Computed values

Formula; Case; Functional; Remark; ²⁹Si A-tensor principal component of least magnitude [MHz]; Intermediate-magnitude principal value of the ²⁹Si hyperfine tensor [MHz]; ²⁹Si principal hyperfine coupling constant of largest magnitude [MHz]
diamond cubic Si; Se-vacancy complex (SeSi–VSi), charge +1, spin 1/2, about Cs symmetry, nucleus: Si with 4 Si at 2.35 to 2.36 Å, 3.83 Å from the atom with the most spin, mean of 2 alike; HSE06; the isotropic part lacks core polarization; -22.1; -23.0; -37.3